Computed values

crystal; case; theory; remark; transition-state energy (relative to the separated reactants) [eV]; reverse barrier (from the adsorbed products) [eV]; overall barrier (largest rise from any state to a later one, desorption included) [eV]
amorphous AlOF; ligand transfer F* + AlCl(CH3)2 → CH3* + AlFCl(CH3), which hands CH3 to a top Al atom (originally bonded to 4 F and 2 O), 1.39 nm² cell; r2SCAN+rVV10; "this method missed its lab check on barriers; a higher saddle may lie on the way; a lower path may exist; one site of one small amorphous model; the barrier may be largely the molecule's release from another site; the starting site has a lower form"; 0.21; 2.15; 2.28